## substitutional Cl on an Al site at the metastable Al-terminated θ-CuAl₂(001)/N-terminated WC-type TaN(0001) coincidence interface, one solute atom per 1.08 nm², matched at 3:15 surface cells, rotated by 15°, TaN strained by 0.1% and -3.7%
PBEsol results
remark: the same calculation in r2SCAN missed its lab check; an idealized interface, with no sites tried inside the TaN; the clean interface may be only metastable; may depend strongly on the coverage; a lower structure may exist; the fracture surfaces are metastable; a lower, rearranged form isn't counted; the conductor would break within itself first
solute-induced change in the work of separation per solute atom in the Rice-Wang model, solute on the CuAl₂ side after fracture (negative = embrittling): -2.57 eV

## Pt at a Σ = 19 (116)[1-10] symmetric tilt GB in body-centred cubic Mo, one solute atom per 0.61 nm²
r²SCAN results
remark: only its sign was checked against measurements
effect of solute on work of separation, per solute atom, Rice-Wang (positive = cohesion-enhancing, negative = embrittling), without solute rearrangement to other surface sites: -0.23 eV
W_sep(segregated) − W_sep(clean), as-cleaved solute position: -0.06 J/m²

## Ni impurity at the (10-13) symmetric tilt boundary with [1-210] tilt axis in hexagonal close-packed Ru, one solute atom per 0.67 nm²
PBEsol results
remark: only its sign in r2SCAN was checked against measurements
effect of solute on work of separation, per solute atom, Rice-Wang (positive = cohesion-enhancing, negative = embrittling), without solute rearrangement to other surface sites: -0.27 eV

## interstitial F at the Σ11 (113)[1-10] symmetric tilt grain boundary in fluorite NiSi2, one solute atom per 0.72 nm²
PBEsol results
remark: not checked against measurements; the cut leaves faces that lie above the crystal's plain ones
effect of solute on work of separation, per solute atom, Rice-Wang (positive = cohesion-enhancing, negative = embrittling), without solute rearrangement to other surface sites: -0.96 eV

## Zn at the coincidence interface of Ir(111) with Ti-terminated TiN(111), one solute atom per 1.02 nm², matched at 16:13 surface cells, rotated by 13.9°, TiN strained by 0.8% and 0.8%
RPBE results
remark: the same calculation in r2SCAN missed its lab check; an idealized interface, with no sites tried inside the TiN; the conductor would break within itself first
Rice-Wang ΔW_sep per solute, solute retained on the cleaved Ir surface (< 0 embrittling): -0.65 eV

## La solute at the Σ3 (111)[1-10] STGB in fcc Cu, one solute atom per 0.66 nm²
r²SCAN results
remark: only its sign was checked against measurements
effect of solute on work of separation, per solute atom, Rice-Wang (positive = cohesion-enhancing, negative = embrittling), ground-state solute site on either fracture surface: -3.45 eV
change in ideal work of separation per area, solute in its most stable free-surface site on either side: -0.83 J/m²

## interstitial C at the coincidence interface of Al3Sc(111) with N-terminated TiN(111), one solute atom per 0.87 nm², matched at 1:4 surface cells, rotated by 0°, TiN strained by -3.4% and -3.4%
RPBE results
remark: the same calculation in r2SCAN missed its lab check; an idealized interface, with no sites tried inside the TiN; the conductor would break within itself first
solute-induced change in the work of separation per solute atom in the Rice-Wang model, solute on the TiN side after fracture (negative = embrittling): -0.85 eV

## Pd at the Σ5 (310)[001] symmetric tilt grain boundary in fcc Ir, one solute atom per 0.94 nm²
RPBE results
remark: only its sign in r2SCAN was checked against measurements
effect of solute on work of separation, per solute atom, Rice-Wang (positive = cohesion-enhancing, negative = embrittling), ground-state solute site on either fracture surface: -0.69 eV